Calculated properties

## SrBiS2F (space group #129), 2D sheet, 1 layer
LDA results
electron affinity χ: 4.68 eV

## TiRuO4 (space group P-421m)
LDA results
electronic density of states near the Fermi level (within about 0.4 eV): 0.526 states/eV per atom

## IrCu3Al5 (space group #44), (010)-oriented surface, 13.0 Å film
PBE results
remark: doubtful: the k-mesh, or the interpolation on it, may be too coarse
electronic density of states near the Fermi level (within about 0.2 eV): 0.334 states/eV per atom

## Ga5AlN6 (space group #156), Si replacing N (site 6 of 6), 16.7% Si
PBEsol results
computed energy of the lowest unoccupied state relative to the highest occupied state: 0.000 eV

## MnFe (space group #123), (101)-oriented surface, 7.9 Å film
WC results
remark: doubtful
electron work function: 4.86 eV

## hexagonal tungsten bronze-type AlF3
LDA results
remark: doubtful: it includes the strain energy of another functional's geometry
formation energy per atom: -3.83 eV/atom
expt.: AlF3 (hexagonal, R-3c): formation enthalpy = -1504.1 kJ/mol (298 K)

## Pd2InSb (space group #31), (100)-oriented surface, 5.9 Å film
r2SCAN results
electronic density of states near the Fermi level (within about 0.2 eV): 0.528 states/eV per atom

## Al4AsP3 (space group #215), neutral As interstitial, 32-atom cell
PBE results
highest spin moment of any atom: 0.154 μ_B

## rock-salt BaTe (space group Fm-3m), (110) surface, 14.8 Å film
PBEsol results
surface formation energy: 0.56 J/m²

## Cu2TlSe2 (space group #139), (100)-oriented surface, 3.8 Å film
PBEsol results
electronic density of states near the Fermi level (within about 0.2 eV): 0.318 states/eV per atom

## Al2Cu (space group P-3m1), neutral Al-on-Cu antisite, 27-atom cell
LAK results
electronic density of states near the Fermi level (within about 0.4 eV): 0.243 states/eV per atom

## GaAl4As4Sb (space group #160), neutral antisite Ga on the Al sublattice (site 3 of 4), 40-atom cell, from the pure elements
PBEsol results
energy of formation: 0.27 eV

## Fe (space group #225), (110)-oriented surface, 8.4 Å film
EAM (force field) results
surface formation energy: 2.38 J/m²
expt.: Fe (α (bcc), Im-3m): mean surface energy = 2.2 J/m²

## CdMgTe2 (space group #156), (11-20)-oriented surface, 4.6 Å film
PBEsol results
surface formation energy: 0.27 J/m²

## B2 CuZn, Li replacing Zn, 6.25% Li
r2SCAN results
a-axis length: 2.921 Å
average nearest-neighbor distance at the 8-coordinate dopant site: 2.540 Å
change in average atomic volume: -0.198 %

## GaAlAs2 (space group #156), (11-20)-oriented surface, 8.0 Å film
PBEsol results
surface formation energy: 0.67 J/m²

## WMo2S6, neutral antisite Mo on the W sublattice in a sheet, 36-atom cell
PBEsol results
thickness excluding van der Waals radii: 3.123 Å
mean radial shift ⟨Δr⟩ of the defect's first neighbours (negative if inward): -0.002 Å
maximum host-atom displacement: 0.005 Å

## In3Ga2As5 (space group #8), (11-20)-oriented surface, 6.3 Å film
r2SCAN results
electron affinity χ: 4.51 eV

## NbWGeSi3 (space group #6), neutral Nb monovacancy (next to 2 Ge and 8 Si), 24-atom cell
PBEsol results
mean radial shift ⟨Δr⟩ of the defect's first neighbours (negative if inward): -0.062 Å
maximum host-atom displacement: 0.147 Å

## SiGe2N4 (space group #11), (010)-oriented surface, 6.0 Å film
optB88-vdW results
electron affinity χ: 4.93 eV

## HfZr3TiN5 (space group #44)
PET-MAD-S 1.6 (machine-learned potential) results
formation energy per atom: -1.94 eV/atom

## MgGeO3 ilmenite, (0001)-oriented surface, 13.9 Å film
PBEsol results
remark: doubtful: it includes the strain energy of another functional's geometry
surface formation energy: 0.98 J/m²

## SnGeSe2 (space group R3m), (11-20) surface, 8.2 Å film
PBE results
electron affinity χ: 3.94 eV

## Fe3NiP2 (space group #31), (100)-oriented surface, 5.3 Å film
WC results
magnetic moment per atom: 0.89 μB per atom